Q: What does hybrid DFT (HSE06) give for SnPt2Se6 in C2/m, #12?
A: The calculated Eg^dir is 1.586 eV.

Q: What does B1WC give for LuZrNO2 in Imma, #74?
A: The calculated Eg^dir is 1.552 eV and the median optical transition energy E_med is 7.421 eV.